When hexagonal Al$_4$GeC$_4$ (P6$_3$mc, #186) is calculated with the study of doping limits (r²SCAN, against HSE06's band edges), the E$_C$ − E$_F$ at the n-type doping limit is 1.17 eV, the p-type dopability limit above the valence band edge is 0.16 eV and the larger of the n-type and p-type doping limits is 1.17 eV. We ran the study of doping limits (r²SCAN+rVV10, against HSE06's band edges) on triclinic Au$_2$WO$_4$ (P$\bar{1}$, #2) and found that its E$_C$ − E$_F$ at the n-type doping limit is 1.69 eV, its p-type dopability limit above the valence band edge is -1.49 eV and its lower of the two doping limits, each measured into the gap from its band edge is -1.49 eV. When tetragonal CuMg$_2$InS$_4$ (I$\bar{4}$2m, #121) is calculated with the study of doping limits (r²SCAN, against HSE06's band edges), the E$_C$ − E$_F$ at the n-type doping limit is 0.40 eV and the p-type dopability limit above the valence band edge is 0.81 eV. When Cu2InGaTe4 (I-4) is calculated with the study of doping limits (r²SCAN+rVV10, against HSE06's band edges), the E$_C$ − E$_F$ at the n-type doping limit is 0.593 eV and the p-type dopability limit above the valence band edge is -0.34 eV.